DFT results

The band of the antisymmetric Si-O stretch of O bonded to two Si (one mode per cell) at the reacting site after the step O-H* + SiMe3(NMe2) → O-SiMe3* + HNMe2 on Si0.5Ge0.5(100) with each dimer bearing OH at its Si end and H at its Ge end, on alternating sides from dimer to dimer along the row (A_cell = 1.2 nm²) was studied in rev-vdW-DF2 (remark: one random arrangement of the alloy; the product may have lower forms), where its d_avg of the bonds involved in the stretching mode equals 1.655 Å.
Within HSE06-D3(BJ)//r2SCAN+rVV10, the etch step *Zr + *OH + HF(g) + NH3(g) → *Zr-F + H2O(g) + NH3(g) (HF turning OH into H2O, with NH3 as the proton's relay) on hydroxylated monoclinic ZrO2(-111) carrying 2.3 on-top (terminal) OH, 2.3 bridging OH and 2.3 H2O per square nanometre (1.33 nm² slab model) (remark: not checked against measurements; the product is barely a minimum) is found to have an energy of reaction from infinitely separated reactants to surface-bound products prior to desorption of -2.01 eV.
Within transition-state theory on HSE06-D3(BJ)//r2SCAN+rVV10 with a ωB97M-V cluster correction, the reaction O-SiH2(OH)* + H2O → O-SiH(OH)2* + H2 (co-reactant's ligand exchange; following O-H* + SiH2(NEt2)2 → O-SiH2(NEt2)* + HNEt2 and then O-SiH2(NEt2)* + H2O → O-SiH2(OH)* + HNEt2; the grafted Si is bonded to one O of the surface) on hydroxylated α-cristobalite SiO2(101) (single silanols, 4.9 OH/nm²) (lateral cell size 1.63 nm²) (remark: r2SCAN+rVV10 missed its lab check on barriers; a higher saddle may lie on the way) is found to have a lg(r/s⁻¹) per vacant site for reaction from the gas phase at 100 °C and 1 Torr of -11.6, a lg(r/s⁻¹) per vacant site for reaction from the gas phase at 200 °C and 1 Torr of -9.1, a lg(r/s⁻¹) per vacant site for reaction from the gas phase at 300 °C and 1 Torr of -7.5, a lg(r/s⁻¹) per vacant site for reaction from the gas phase at 400 °C and 1 Torr of -6.4, a log10(kf/s⁻¹) at 100 °C starting from the adsorbed pre-reaction complex of -10.0 and a log10(kf/s⁻¹) at 200 °C starting from the adsorbed pre-reaction complex of -5.6.
Within r2SCAN molecular dynamics, one impact of a neutral 50 eV Ar atom on bare Mo(110) (incident at 55° from the normal, on a line that passes 1.26 Å from Mo at the top and 1.00 Å from Mo at the top, slab at 0 K, depths below the host's highest atom, negative above it) (remark: one trajectory, not a mean) is found to have a slab kinetic energy at 0.8 fs of 0.00 eV, a slab kinetic energy at 5 fs of 0.00 eV, a slab kinetic energy at 9.2 fs of 0.00 eV, a slab kinetic energy at 13.4 fs of 0.00 eV, a slab kinetic energy at 17.6 fs of 0.00 eV and a slab kinetic energy at 21.8 fs of 0.00 eV.
the reaction ScBr3* + Al* → ScBr2* + AlBr* on Al/Sc-terminated Al3Sc(111) precovered with 16.4 Al per nm² (lateral cell area: 1.16 nm²) was studied in harmonic transition-state theory on RPBE//rev-vdW-DF2 (remark: the surface itself rearranges; the layer rearranges into a lower form than its reference; an adsorbed state may be short-lived; may be too fast, as any rise to the separated fragments isn't counted), where its log10(kf/s⁻¹) at 200 °C, per site at unit coverages equals 4.4, its log10(kf/s⁻¹) at 300 °C, per site at unit coverages equals 5.8 and its log10(kf/s⁻¹) at 400 °C, per site at unit coverages equals 6.8.
A Nb atom occupying a Sn lattice site adjacent to a vacant Sn site in tetragonal rutile SnO2 (charge -2, spin 1/2, about C1 symmetry, nucleus: Sn with 6 O at 2.04 to 2.08 Å, 3.98 Å from the atom with the most spin) was studied in r2SCAN on HSE06 geometries (remark: the isotropic part lacks core polarization), where its Fermi contact term of the ¹¹⁹Sn hyperfine interaction equals 30.9 MHz and its A_dip(¹¹⁹Sn) (A∥ = A_iso + 2A_dip) equals -0.40 MHz.
Within HSE06 on r2SCAN+rVV10 geometries, layered hexagonal (held flat) AlN with Mg on 12.5% of the cation sites and Hf on 12.5% of the cation sites, with the dopants filling adjacent basal planes in turn (Al36Mg6Hf6N48 supercell, cell shape and volume relaxed to zero stress) (remark: not checked against measurements) is found to have a ΔE relative to wurtzite of 154.6 meV per formula unit.
The band of the Hf-O stretch of OH bonded to two Hf (mixed with the antisymmetric Hf-O stretch of O bonded to three Hf; bend of OH bonded to two Hf; one mode per cell) at the reacting site before the step O-H* + (O)2HfCl2* → (O)3HfCl* + HCl (earlier: HfCl4 binds at O-H and loses Cl as HCl, then the grafted group loses Cl as HCl to another O-H; one surface proton had also moved) on hydroxylated m-HfO2(001) with 7.6 bridging OH/nm² (A_cell = 1.1 nm²) was studied in rev-vdW-DF2 (remark: such values missed their lab check in r2SCAN+rVV10; less sure, as it couples to atoms that were held), where its vibrational frequency in the harmonic approximation equals 415 cm-1.
A Ge atom occupying a Ga lattice site adjacent to a Li atom occupying a Ga lattice site in wurtzite GaN (P63mc, #186) (spin-1 center in the +1 charge state, symmetry close to C1) was studied in PBEsol on HSE06 geometries, where its total spin population on the Ga atoms equals 0.00 electrons, its total spin population on the Ge atoms equals 0.00 electrons, its total spin population on the Li atoms equals 0.04 electrons and its total spin population on the N atoms equals 1.95 electrons.
the aqueous cleavage of the W-O bond of WO2(OH)-OWO2OH (a cluster model of WO3) by H3PO4 (1 further explicit water, etchant at 1 mol/L, a path on which the metal first binds the new group) was studied in r2SCAN-D4/SMD//B3LYP-D4 (remark: this method missed its lab check; the change with temperature is unreliable; the metal has fewer neighbors than in many solids, so may react far more easily than its film; the metal may hold too few waters; ωB97M-V's barriers on metals are below measured ones; forms with a further bridge, which can be much lower, were left out), where its log10 of the reaction rate per bond in 1/s from the Eyring equation at 80 °C with 1 M etchant equals 7.6 and its log10 of the reaction rate per bond in 1/s from the Eyring equation at 160 °C with 1 M etchant equals 8.7.
Within LAK on r2SCAN geometries, an O atom (bonded to 2 In and 1 Ga; 2.70 Å from the defect) at interstitial H (charge -1; as H on metal; nearest metals In at 1.8 Å, Ga at 2.9 Å, Ga at 3.0 Å, Ga at 3.2 Å and Ga at 3.3 Å) in amorphous In-Ga mixed oxide with a molar In-to-Ga ratio of 1:1 (remark: such values missed their lab check; a learned potential made the glass; usually not the lowest form at this charge) is found to have a ¹⁷O quadrupole coupling constant (C_Q) of 5.08 MHz.
the reaction Ru(acac)3* → Ru(CH3C(O)CC(CH3)O)(acac)2* + H* on Al-terminated RuAl(100) precovered with 11.2 H per nm² (1.61 nm² cell, acac: acetylacetonate) was studied in harmonic transition-state theory on RPBE//rev-vdW-DF2 (remark: the barrier may be far too high, as the path may not begin at the reactant's lowest pose; may be too fast, as any rise to the separated fragments isn't counted), where its log₁₀ of the forward rate constant kf (s⁻¹) at 200 °C equals -25.8, its log₁₀ of the forward rate constant kf (s⁻¹) at 300 °C equals -19.4 and its log₁₀ of the forward rate constant kf (s⁻¹) at 400 °C equals -14.9.